DFT results

Q: What does DFT (PBEsol) give for a neutral C interstitial in U3As4 in I-43d (28-atom cell, As-rich)?
A: The defect formation energy is 1.65 eV.

Task: estimate the MACE-MPA-0 (machine-learned potential) result for a neutral Ba-on-Ca antisite in ordered Ba$_{0.5}$Sr$_{0.25}$Ca$_{0.25}$ in F$\bar{4}$3m (32-atom supercell, referenced to the pure elements).
Answer: defect formation energy 0.01 eV

Q: What does PET-OMAD-S (machine-learned potential) give for a neutral Ag-on-Pt antisite (4-fold site) in Sn$_{4}$AgPt$_{3}$Sr$_{2}$ in P$\bar{4}$m2 (30-atom supercell, referenced to the pure elements)?
A: The defect formation energy is 0.72 eV.

Task: estimate the DFT (r2SCAN) result for a neutral Mg-on-Ti antisite in Ti$_{2}$Mg$_{2}$SrO$_{7}$ in Imm2 (24-atom supercell, referenced to the pure elements) (remark: doubtful).
Answer: defect formation energy 6.41 eV